Formula & Case & Functional & Remark & Adsorption energy of the intact molecule, negative when bound [eV] \\
\hline
bare Mo(110) slab & bis(ethylcyclopentadienyl)ruthenium adsorbed on a full inhibitor layer of acetylacetone (enol) (bound by Hacac → C5H7O2* + ½ H2; 3.3 per nm²), less one molecule per cell,, A = 1.54 nm² per cell & r²SCAN+rVV10 & not checked against measurements & -0.86 \\
a-SiO₂ (4.1 OH/nm²) & MoOF4 adsorbed on a full inhibitor layer of bis(dimethylamino)dimethylsilane (bound by SiMe2(NMe2)2 + H* → SiC4H12N* + C2H7N; 2.1 per nm²), A = 1.45 nm² per cell & rev-vdW-DF2//r²SCAN+rVV10 & not checked against measurements; one patch of a glass that a learned potential made; the slab has a lower form & -0.91 \\
bare Ru(0001) slab & H2 adsorbed on a full inhibitor layer of ethanethiol (bound by EtSH → C2H5S* + ½ H2; 6.3 per nm²), A = 1.57 nm² per cell & optB88-vdW//r²SCAN+rVV10 & r2SCAN+rVV10 missed its lab check on layers' densities and losses & -0.07 \\
amorphous Al2O3 with 7.2 OH per nm² & bis(ethylcyclopentadienyl)ruthenium adsorbed on a full inhibitor layer of bis(dimethylamino)dimethylsilane (bound by SiMe2(NMe2)2 + H* → SiC4H12N* + C2H7N; 1.8 per nm²), 1.11 nm² cell & optB88-vdW//r²SCAN+rVV10 & not checked against measurements; one patch of a glass that a learned potential made; the slab has a lower form & -0.95 \\